1. cubic Laves phase Cr₂Ta: WC density of states within about 0.4 eV of the Fermi energy 1.050 states/eV per atom
2. Au₂Cu₂LiZr [Imm2, No. 44]: DFT (r2SCAN) density of states within about 0.4 eV of the Fermi energy 0.540 states/eV per atom
3. CN₃Y₈ [R3̄m, No. 166], La on the Y site (LaY) (next to 3 N), 1 in every 32 substituted: HSE12s density of states within about 0.4 eV of the Fermi energy 0.557 states/eV per atom
4. AlAu₅Mg [P4/mmm, No. 123], Cu on the Au site (CuAu) (12-fold site), 1 in every 20 substituted: mBEEF density of states within about 0.4 eV of the Fermi energy 0.286 states/eV per atom
5. Heusler AlNbRu₂, Pb on the Ru site (PbRu), 1 in every 16 substituted: DFT (PBEsol) density of states within about 0.4 eV of the Fermi energy 0.395 states/eV per atom
6. CrIr₆V [P6̄m2, No. 187], Pd on the Ir site (Pd_{Ir}) (site 2 of 2), 1 in every 18 substituted: hybrid DFT (HSE06) density of states within about 0.4 eV of the Fermi energy 0.471 states/eV per atom
7. Ag₆Al₆Ca [C2/m, No. 12], In on the Ag site (InAg) (site 3 of 3), 1 in every 12 substituted: mBEEF density of states within about 0.4 eV of the Fermi energy 0.285 states/eV per atom
8. α-C₂SiTi₃, Hf on the Ti site (HfTi) (3-fold site), 1 in every 24 substituted: hybrid DFT (HSE06) density of states within about 0.4 eV of the Fermi energy 0.254 states/eV per atom
9. Al₃CoNi₂Zr₃ [P6̄2m, No. 189]: DFT (PBEsol) density of states within about 0.4 eV of the Fermi energy 0.711 states/eV per atom, arithmetic mean of the Voigt and Reuss shear moduli 53.35 GPa, E_Hill 143.1 GPa, stiffness matrix element C11 224.7 GPa, stiffness matrix element C12 88.98 GPa, stiffness matrix element C13 139.6 GPa
10. Al₂C₃Ti₄V [R3m, No. 160]: r2SCAN+D3(BJ) density of states within about 0.4 eV of the Fermi energy 0.389 states/eV per atom
11. CuOSc₃ [Cmcm, No. 63], neutral Cu vacancy (VCu), supercell size: 30 atoms: hybrid DFT (HSE06) density of states within about 0.4 eV of the Fermi energy 0.582 states/eV per atom
12. Ta5As2P3 [P-6m2], neutral Ta vacancy (site 3 of 3), 30-atom cell: r2SCAN+SOC density of states within about 0.4 eV of the Fermi energy 0.428 states/eV per atom
13. Ba₆In₂O [P2₁/c, No. 14], neutral O vacancy (VO), supercell size: 36 atoms: DFT (LDA) density of states within about 0.4 eV of the Fermi energy 0.957 states/eV per atom
14. Hf2Te3 [R-3], neutral Hf vacancy (7-fold site), 30-atom cell: DFT (LDA) density of states within about 0.4 eV of the Fermi energy 0.433 states/eV per atom
15. Mn₃TaV₂ [P4/mmm, No. 123], neutral Mn vacancy (Vac_{Mn}) (next to 6 Mn, 4 Ta and 4 V), supercell size: 24 atoms: r2SCAN+rVV10 density of states within about 0.4 eV of the Fermi energy 0.446 states/eV per atom
16. Co₄Ir₈MoTa₃ [Cm, No. 8]: r2SCAN+rVV10 density of states within about 0.4 eV of the Fermi energy 0.579 states/eV per atom
17. Ca₂Pt₃Si₄Ti [C222, No. 21], Co on the Pt site (CoPt) (4-fold site), 1 in every 9 substituted: HISS density of states within about 0.4 eV of the Fermi energy 0.342 states/eV per atom
18. A15 V3Pt [Pm-3n]: OFR2 density of states within about 0.4 eV of the Fermi energy 1.208 states/eV per atom
19. Ag₃BiCd₂O₆ [C2/m, No. 12]: DFT (PBEsol) (remark: doubtful: the average over energy may be far from the value at the Fermi level itself, and can even change the other way) density of states within about 0.4 eV of the Fermi energy 0.246 states/eV per atom
20. Ga₅N₃P₂ [R3m, No. 160], Zn on the Ga site (ZnGa) (site 3 of 5), 1 in every 15 substituted: DFT (r2SCAN) density of states within about 0.4 eV of the Fermi energy 0.073 states/eV per atom
21. NbNi₉Si₂ [P4/mmm, No. 123]: r2SCAN+SOC density of states within about 0.4 eV of the Fermi energy 0.503 states/eV per atom
22. AlCuGa₄O₈ [F4̄3m, No. 216], neutral H interstitial defect (Hᵢ), supercell size: 28 atoms: HSEsol (remark: doubtful: a missing or small moment may come from starting with too little spin, or none) density of states within about 0.4 eV of the Fermi energy 0.081 states/eV per atom
23. Au₂Ge₂La [P4/nmm, No. 129], neutral La-on-Au antisite (LaAu) (5-fold site), supercell size: 30 atoms: DFT (PBEsol) density of states within about 0.4 eV of the Fermi energy 0.386 states/eV per atom
24. Se₈SiTa₄ [F4̄3m, No. 216], As on the Si site (AsSi), 1 in every 4 substituted: DFT (r2SCAN) density of states within about 0.4 eV of the Fermi energy 0.515 states/eV per atom